crystal & symmetry & system & theory & lowest optical phonon at the zone centre (negative if imaginary) [cm⁻¹] \\
\hline
AsIn$_{4}$P$_{2}$Sb & Pmm2 & - & SevenNet-l3i5 (machine-learned potential) & 40.50 \\
Ge$_{4}$Si$_{3}$Zr & P3m1 & - & PET-OMat-S (machine-learned potential) & -26.91 \\
O$_{4}$SiSn & Cmmm & [100], [010] shear strain component = +2.25% & PET-OMat-S (machine-learned potential) & 146.8 \\
BaCaSn2O6 & P4/mmm & - & DFT-LDA & -134.9 \\